Computed values

Formula  Symmetry  System  Method  Remark  Result  lab value
CaLaCuTe₃  Cmcm  Hg_Cu defect, site fraction 1/6  DFT-HSE06  -  computed largest eigenvalue gap in the neighborhood of the Fermi level 1.229 eV; computed energy gap between occupied and unoccupied states 0.000 eV  -
Bi₂Se₃O₁₀  C2/c  Te_Se defect (4-fold site), site fraction 1/6  r2SCAN+rVV10  -  computed largest eigenvalue gap in the neighborhood of the Fermi level 3.148 eV; computed energy gap between occupied and unoccupied states 3.148 eV  -
Cs2PdH2  Pnnm  neutral Pd vacancy, 30-atom cell  DFT-HSE06  -  computed largest eigenvalue gap in the neighborhood of the Fermi level 2.691 eV; computed energy gap between occupied and unoccupied states 2.691 eV  -
AgSnInSe₃  Cmcm  -  DD-r2SCANH  -  computed largest eigenvalue gap in the neighborhood of the Fermi level 1.254 eV; computed energy gap between occupied and unoccupied states 1.254 eV  -
In₇P₃As₄  Imm2  -  DFT-HSE06  -  computed largest eigenvalue gap in the neighborhood of the Fermi level 0.756 eV; computed energy gap between occupied and unoccupied states 0.756 eV  -
La₄MnOS₆  P6₃mc  N_O defect, site fraction 1/4  HSE12s  not the ground state  computed largest eigenvalue gap in the neighborhood of the Fermi level 3.254 eV; computed energy gap between occupied and unoccupied states 0.000 eV; net spin magnetic moment per cell 19 μ_B; highest spin moment of any atom 4.601 μ_B  -
NaTl₂AlF₆  Fm3̄m  v_Al× defect, 40 atoms/cell  DFT-HSE06  -  computed largest eigenvalue gap in the neighborhood of the Fermi level 2.127 eV; computed energy gap between occupied and unoccupied states 1.567 eV; net spin magnetic moment per cell 1 μ_B  -
BiVO₄  Pnna  Mo_V defect, site fraction 1/8  DFT-HSE06  -  computed largest eigenvalue gap in the neighborhood of the Fermi level 2.035 eV; computed energy gap between occupied and unoccupied states 0.656 eV; net spin magnetic moment per cell 1 μ_B; highest spin moment of any atom 0.425 μ_B  -
LiSrCuF₆  P312  -  DFT-HSE06  -  computed largest eigenvalue gap in the neighborhood of the Fermi level 4.733 eV; computed energy gap between occupied and unoccupied states 4.180 eV; highest spin moment of any atom 1.313 μ_B  -
Pb₇STe₆  C2/m  Na_Pb defect (site 4 of 4), site fraction 1/21  LAK  -  computed largest eigenvalue gap in the neighborhood of the Fermi level 1.251 eV; computed energy gap between occupied and unoccupied states 0.000 eV  -
Tl₂ReCl₆  Fm3̄m  -  DD-r2SCANH  not the ground state  computed largest eigenvalue gap in the neighborhood of the Fermi level 3.752 eV; computed energy gap between occupied and unoccupied states 3.752 eV; highest spin moment of any atom 2.695 μ_B  -
ZnO  F-43m  -  r2SCAN0  -  computed largest eigenvalue gap in the neighborhood of the Fermi level 3.429 eV; computed energy gap between occupied and unoccupied states 3.429 eV  band gap = 3.27 eV (zinc blende)